First-principles data

r2SCAN+rVV10 gives the etch step (*O)3Si(OH) + HF(g) + NH3(g) → (*O)2SiF(OH) + *OH + NH3(g) (HF breaking the Si-O back bond, with NH3 as the proton's relay) on amorphous SiO2 with 1.4 free OH per nm² (at the Si that starts bonded to O at 1.62, O at 1.63, O at 1.65 and O at 1.66 Å, whose 1.66 Å bond breaks, 1.45 nm² cell) (remark: this method missed its lab check on barriers; a higher saddle may lie on the way; one patch of a glass that a learned potential made; one site of one small amorphous model; the saddle covers only a later part of the step; the saddle may be that of another motion; the surface is metastable, as it has a lower form) a reaction barrier relative to the initial structure of the pathway of 0.22 eV and a relative TS energy (separated reactants = 0) of -1.64 eV.